crystal  method  result
Pd3P2S8(0001) [P-3m1]/CaF2(111) [Fm-3m] interface  r2SCAN+rVV10  work per unit area to separate the interface into two free surfaces 0.0878 J m⁻²; shortest interatomic distance across the interface 2.92 angstrom; potential step due to the interface dipole -0.00242 eV
NbN(100) [Fm-3m]/SrO2(001) [I4/mmm] interface  r2SCAN+rVV10  shortest interatomic distance across the interface 1.77 angstrom; potential step due to the interface dipole -0.404 eV